First-principles data

crystal & space group & system & experiment & functional & remark & result \\
\hline
cubic TiIn$_{7}$ & #225 & - & - & OFR2 & - & N(E) within ~0.2 eV of E$_{F}$ 0.689 states/eV per atom \\
Pd2FeCo & Imm2 & on the lattice of Mn2FeCo & - & DFT-r2SCAN & - & N(E) within ~0.2 eV of E$_{F}$ 0.702 states/eV per atom; average v$_{F}$ 3.132 10⁵ m/s; near-E$_{F}$ spin polarization -67.16 %; largest atomic spin magnetic moment 3.264 Bohr magnetons; orbital magnetic moment μ$_{L}$ of the most magnetic species 0.045 Bohr magnetons \\
hexagonal Hf$_{4}$Ni$_{3}$ & #191 & - & - & DFT-PBEsol & - & N(E) within ~0.2 eV of E$_{F}$ 0.739 states/eV per atom; G$_{H}$ 67.85 GPa; Young's modulus (Voigt–Reuss–Hill average) 177.6 GPa; c$_{11}$ 281.5 GPa; c$_{12}$ 104.8 GPa; c$_{13}$ 91.05 GPa \\
trigonal Ti$_{2}$ZrSe$_{5}$Te & #156 & biaxial ε$_{∥}$ = +1.5%, (0001) plane & - & DFT (LDA) & doubtful: the average over energy may be far from the value at the Fermi level itself, and can even change the other way & N(E) within ~0.2 eV of E$_{F}$ 0.281 states/eV per atom \\
rhombohedral SnSi$_{2}$C$_{2}$ & #160 & - & - & DFT (LDA) & - & N(E) within ~0.2 eV of E$_{F}$ 0.139 states/eV per atom \\
Mg4Pt2PdAg & R-3m & - & - & DFT-HSE06 & - & N(E) within ~0.2 eV of E$_{F}$ 0.274 states/eV per atom \\
Sc3Sb2Te & P-3m1 & - & - & DFT-r2SCAN & - & N(E) within ~0.2 eV of E$_{F}$ 0.373 states/eV per atom; G$_{H}$ 41.74 GPa; Young's modulus (Voigt–Reuss–Hill average) 103.9 GPa; c$_{11}$ 120.5 GPa; c$_{12}$ 36.13 GPa; c$_{13}$ 47.15 GPa \\
orthorhombic LuGe$_{3}$ & #63 & same cell size and shape as TiGe$_{3}$ & - & DFT-r2SCAN & - & N(E) within ~0.2 eV of E$_{F}$ 0.275 states/eV per atom; G$_{H}$ 85.71 GPa; Young's modulus (Voigt–Reuss–Hill average) 216.5 GPa; Poisson's ratio (Hill) 0.263; longitudinal acoustic velocity (polycrystalline average) 5.234 km s⁻¹; v$_{t}$ (polycrystal) 2.968 km s⁻¹ \\
tetragonal LuCuP$_{2}$ & #129 & - & - & DFT-r2SCAN & - & N(E) within ~0.2 eV of E$_{F}$ 0.217 states/eV per atom \\
monoclinic MnPt$_{2}$Co$_{3}$ & #12 & ε = +1.5% along [010], all other strain components zero & - & DFT-HSE06 & doubtful: the cell isn't fully relaxed & N(E) within ~0.2 eV of E$_{F}$ 0.297 states/eV per atom; near-E$_{F}$ spin polarization -32.53 %; largest atomic spin magnetic moment 4.186 Bohr magnetons; energy relative to the unstrained structure 7.367 meV/atom; uniaxial tensile stress (negative in compression) 0.851 GPa \\
tetragonal RuCoCuAl & #99 & shear strain of +1.5% between the [001] and [110] directions & - & MVS & - & N(E) within ~0.2 eV of E$_{F}$ 0.847 states/eV per atom; average v$_{F}$ 3.165 10⁵ m/s; near-E$_{F}$ spin polarization -69.52 %; largest atomic spin magnetic moment 1.466 Bohr magnetons \\
LaFe2Sn & P63/mmc & on the lattice of LaFe2Ge & - & DFT-HSE06 & - & N(E) within ~0.2 eV of E$_{F}$ 0.594 states/eV per atom; near-E$_{F}$ spin polarization -45.17 %; largest atomic spin magnetic moment 2.469 Bohr magnetons \\
cubic SnTe & #221 & - & - & DFT-HSE06 & - & N(E) within ~0.2 eV of E$_{F}$ 0.536 states/eV per atom; average v$_{F}$ 8.399 10⁵ m/s \\
Cd2TiZn & P4/mmm & with the lattice vectors of TiZnIn2 & - & HSE03 & - & N(E) within ~0.2 eV of E$_{F}$ 0.402 states/eV per atom; near-E$_{F}$ spin polarization -28.85 %; largest atomic spin magnetic moment 1.661 Bohr magnetons \\
Ta2Co2Al & P4/mbm & - & - & TASK & - & N(E) within ~0.2 eV of E$_{F}$ 0.552 states/eV per atom \\
trigonal MoCr$_{3}$Al$_{2}$C$_{2}$ & #156 & biaxial ε$_{∥}$ = +0.5%, (10-10) plane & - & OFR2 & - & N(E) within ~0.2 eV of E$_{F}$ 0.749 states/eV per atom \\
delta-Al3Ni2 & P-3m1 & +3% shear strain between [1-100] and [11-20] & - & r2SCAN-L & - & N(E) within ~0.2 eV of E$_{F}$ 0.254 states/eV per atom \\
tetragonal TbMnSb$_{2}$ & #129 & (001)-plane biaxial strain: +2.4%, cell clamped out of plane & - & DFT-HSE06 & - & N(E) within ~0.2 eV of E$_{F}$ 0.368 states/eV per atom; near-E$_{F}$ spin polarization 27.66 %; largest atomic spin magnetic moment 6.167 Bohr magnetons \\
monoclinic Sr$_{2}$Cu$_{2}$SnSe$_{5}$ & #12 & - & - & DFT-r2SCAN & - & N(E) within ~0.2 eV of E$_{F}$ 0.226 states/eV per atom \\
hexagonal Sc$_{3}$FeGa$_{3}$Ge$_{2}$ & #189 & - & - & TASK & - & N(E) within ~0.2 eV of E$_{F}$ 0.168 states/eV per atom \\
tetragonal Pt$_{8}$Zr & #139 & - & - & SOGGA & - & N(E) within ~0.2 eV of E$_{F}$ 0.897 states/eV per atom \\
monoclinic In$_{5}$N$_{2}$As$_{2}$Sb & #8 & - & - & DFT-r2SCAN & - & N(E) within ~0.2 eV of E$_{F}$ 0.093 states/eV per atom \\
trigonal RuCoAg$_{2}$Al$_{6}$ & #156 & biaxial ε$_{∥}$ = -3.6%, (10-10) plane & - & DFT-HSE06 & - & N(E) within ~0.2 eV of E$_{F}$ 0.276 states/eV per atom; energy relative to the unstrained structure 32.89 meV/atom; half-trace of the in-plane stress tensor (compression negative) -9.478 GPa \\
hexagonal SiGe$_{2}$ & #180 & - & - & DFT-r2SCAN & - & N(E) within ~0.2 eV of E$_{F}$ 0.395 states/eV per atom \\
tetragonal Nb$_{5}$Ru & #123 & biaxial ε$_{∥}$ = -2%, (001) plane & - & DFT-PBEsol & - & N(E) within ~0.2 eV of E$_{F}$ 0.709 states/eV per atom; energy relative to the unstrained structure 16.72 meV/atom; half-trace of the in-plane stress tensor (compression negative) -7.612 GPa \\
VPtSSe3 & P3m1 & - & - & rVV10 & - & N(E) within ~0.2 eV of E$_{F}$ 0.534 states/eV per atom; near-E$_{F}$ spin polarization 76.17 %; largest atomic spin magnetic moment 1.371 Bohr magnetons \\
cubic MgAu$_{2}$Al & #225 & - & - & TM & - & N(E) within ~0.2 eV of E$_{F}$ 0.255 states/eV per atom; average v$_{F}$ 13.19 10⁵ m/s \\
tetragonal CoNi$_{2}$Cd & #123 & - & - & DFT-PBEsol & - & N(E) within ~0.2 eV of E$_{F}$ 0.965 states/eV per atom; average v$_{F}$ 2.761 10⁵ m/s; near-E$_{F}$ spin polarization -63.65 %; largest atomic spin magnetic moment 1.774 Bohr magnetons; MAE (positive for easy axis) -0.046 meV/atom; magnetocrystalline anisotropy energy density (positive for an easy axis) -0.592 MJ/m³ \\
Ta & Fd-3m & - & - & DFT-HSE06 & - & N(E) within ~0.2 eV of E$_{F}$ 0.945 states/eV per atom \\
cubic Mn$_{3}$Sn & #223 & - & Mn3Sn (phase not stated): ordered moment = 3 μB (for Mn, approximate, non-collinear 120 degree order) & r2SCAN+rVV10 & not the ground state & N(E) within ~0.2 eV of E$_{F}$ 0.595 states/eV per atom; near-E$_{F}$ spin polarization -65.55 %; largest atomic spin magnetic moment 3.811 Bohr magnetons \\
monoclinic Cu$_{2}$ZnGeSTe$_{3}$ & #8 & biaxial ε$_{∥}$ = -1.2%, (001) plane & - & DFT-PBEsol & - & N(E) within ~0.2 eV of E$_{F}$ 0.081 states/eV per atom; energy relative to the unstrained structure 1.657 meV/atom; half-trace of the in-plane stress tensor (compression negative) -0.879 GPa \\
orthorhombic CdMn$_{2}$SSe$_{2}$ & #44 & same cell size and shape as CdZn$_{2}$SSe$_{2}$ & - & DFT-PBEsol & - & N(E) within ~0.2 eV of E$_{F}$ 0.229 states/eV per atom; near-E$_{F}$ spin polarization -40.06 %; largest atomic spin magnetic moment 4.229 Bohr magnetons \\